Ga1 In2 O6 Sc1 [R3]; vdW-DF-cx (remark: doubtful); m_h* (harmonic average over directions) 1.886 m_e
Al3PAsSb [Imm2]; r2SCAN; m_h* (harmonic average over directions) 0.271 m_e
Hf1 O6 Sn1 Zn2 [R3]; r2SCAN; m_h* (harmonic average over directions) 4.648 m_e
Ag1 Li5 O2 S1 [P4/mmm], under uniaxial strain of -1.5% in the [100] direction; PBEsol (remark: doubtful); m_h* (harmonic average over directions) 1.103 m_e
N11 Si6 Y3 [P4bm], biaxially strained by -1.5% in the (001) plane; r2SCAN; m_h* (harmonic average over directions) 1.448 m_e; strain-induced change in total energy 7.124 meV atom⁻¹; direction-averaged in-plane stress σ_ip (positive for tension) -6.209 GPa
Ge5 N8 Si1 [I4̄], (001)-plane biaxial strain: +2%, cell clamped out of plane; PBEsol (remark: doubtful); m_h* (harmonic average over directions) 1.487 m_e
Ca1 O9 Ta2 Y2 [I4/mmm], at 4 GPa; PBEsol; m_h* (harmonic average over directions) 1.694 m_e
S3 Se1 Sn2 [Imm2], under uniaxial strain of +2.4% in the [100] direction; vdW-DF (remark: doubtful); m_h* (harmonic average over directions) 1.431 m_e
Ba4PbSn5O15 [P4/mmm]; PBE; m_h* (harmonic average over directions) 1.665 m_e
Li16Ta2N8O [R-3], +0.75% biaxial strain in the (0001) plane; PBE; m_h* (harmonic average over directions) 2.872 m_e; strain-induced change in total energy 0.415 meV atom⁻¹; direction-averaged in-plane stress σ_ip (positive for tension) 1.145 GPa
Ba2AlTaO6 [Fm-3m]; r2SCAN (remark: doubtful); m_h* (harmonic average over directions) 1.228 m_e
Al2 La1 O6 Y1 [I4̄2m], under uniaxial strain of -0.8% in the [100] direction; PBEsol; m_h* (harmonic average over directions) 1.039 m_e; strain-induced change in total energy 0.647 meV atom⁻¹; uniaxial normal stress (compression negative) -2.508 GPa